Computed values

r2SCAN+rVV10 run on PtTe (R-3m) finished: mean Pt Bader volume = 19.5 Å3, mean Te Bader volume = 29.0 Å3